{"formula": "CH3CH2OH* → CH2CH2OH* + H* on Ir(111) with 2.5 nm⁻² of preadsorbed N,N'-dimethylacetamidinate", "case": "1.61 nm² cell, Me-amd: N,N'-dimethylacetamidinate", "xc": "rev-vdW-DF2", "remark": "this method missed its lab check on clean surfaces' barriers; it binds differently on the clean surface; the clean surface's cell may differ in width", "energy of the transition state less that on the clean surface, both relative to the gas [eV]": 0.40}
{"formula": "HCOOH* to HCO* + OH* conversion on an acac-precovered Rh(111) surface (1.9 acac per nm²)", "case": "1.57 nm² cell, acac: acetylacetonate", "xc": "r2SCAN+rVV10//rev-vdW-DF2", "remark": "the same calculation in rev-vdW-DF2 missed its lab check on clean surfaces' barriers; the slab's lower magnetic state isn't used; the clean surface's value is doubtful; the clean surface's cell may differ in width", "energy of the transition state less that on the clean surface, both relative to the gas [eV]": -0.19}